{"compound": "LaRhZn3", "space_group": "P21/m", "method": "DFT-r2SCAN", "CIELAB lightness": 79, "CIELAB a* (+ red, − green)": 0.00, "colour coordinate b*": 2, "chroma C*": 2}
{"compound": "Au₄Ni₂La₃", "space_group": "C2/m", "method": "DFT-r2SCAN", "interband imaginary permittivity ε″ at 0.5 eV": 54, "interband imaginary permittivity ε″ at 0.75 eV": 40, "interband imaginary permittivity ε″ at 1 eV": 29, "interband imaginary permittivity ε″ at 1.25 eV": 25, "interband imaginary permittivity ε″ at 1.5 eV": 22, "interband imaginary permittivity ε″ at 2 eV": 15}
{"compound": "Ir₅Ru₂Co₂", "space_group": "P-1", "method": "DFT-r2SCAN", "density of electronic states at εF [per eV per atom]": 1.06}
{"compound": "TaCoAl2", "space_group": "P4/mmm", "method": "DFT-r2SCAN", "magnitude of the Co spin magnetic moment with spin-orbit coupling [μB]": 0.78}
{"compound": "NpAg₂Cs₃Br₉", "space_group": "P-3m1", "method": "r2SCAN+U", "Bader partial charge averaged over Cs sites [e]": 0.88, "Bader partial charge averaged over Ag sites [e]": 0.54, "Bader partial charge averaged over Np sites [e]": 2.13, "Bader partial charge averaged over Br sites [e]": -0.65}
{"compound": "TlCs₂PCl₆", "space_group": "Fm-3m", "method": "r2SCAN shifted to the HSE06 gap + SOC", "static index of refraction (electronic only)": 2.33, "electronic dielectric constant": 5.44, "real part of the complex refractive index at 589 nm": 2.65, "direct-transition absorption onset at α = 1 × 10⁴ cm⁻¹ [eV]": 1.20, "theoretical optical absorption onset relative to Eg [eV]": 0.17, "direct-transition absorption onset at α = 10 × 10⁴ cm⁻¹ [eV]": 2.25}
{"compound": "LaTiIr", "space_group": "P4/nmm", "method": "DFT-r2SCAN", "average interband contribution to Im(ε) in the 800–2500 nm range": 24}
{"compound": "ordered Ba₁.₅Sr₀.₅Zn", "space_group": "P4/mmm", "method": "DFT-r2SCAN", "atomic volume [Å^3/atom]": 42.7}